Calculated properties

Q: What does HSEsol give for Ag2BiKNa3Sb in #6?
A: The calculated E_gap is 1.0 eV.

Q: What does HSE06 give for a (001)-oriented film of CoPt (about 7 Å thick)?
A: The calculated E_gap is 0.0 eV.